First-principles data

orthorhombic CoIrW (space group No. 74) was studied in r²SCAN (remark: doubtful: the cell and its end members may not have kept one structure), where its formation energy referenced to the Fd$\bar{3}$m phases of WCo$_{2}$ and WIr$_{2}$ equals -120.6 meV atom⁻¹.